Crystal; Symmetry; System; Theory; Remark; ²⁷Al principal hyperfine constant A_ii (smallest in magnitude) [MHz]; Principal ²⁷Al hyperfine coupling of second-largest magnitude [MHz]; Largest-magnitude principal value of the ²⁷Al hyperfine tensor [MHz]
wurtzite AlN; P63mc; Hf_Al-v_N, charge +1, spin 1/2, about Cs symmetry, nucleus: Al with 3 N at 1.86 to 1.89 Å, 2.98 Å from the atom with the most spin; HSE; the isotropic part lacks core polarization; -26.2; -28.2; -33.8
α-Al2O3; -; C_Al-F_O, charge +1, spin 1/2, about C1 symmetry, nucleus: Al with 5 O at 1.83 to 2.13 Å and 1 F at 1.85 Å, 3.17 Å from the atom with the most spin; HSE; the isotropic part lacks core polarization; 16.5; 16.6; 21.2